Calculated properties

* P absorbed interstitially just under the (100) surface of Ir, areal phosphorus concentration 1.7 nm⁻², lowest-energy configuration with the atom 2.15–4.3 Å below the surface: rev-vdW-DF2 (remark: the real surface reconstructs, unlike this one; a host atom moved far off its site) vibrational frequency of P in the fixed host (lowest of three modes) 329 cm⁻¹, vibrational frequency of P in the fixed host (middle of three modes) 330 cm⁻¹, vibrational frequency of P in the fixed host (highest of three modes) 497 cm⁻¹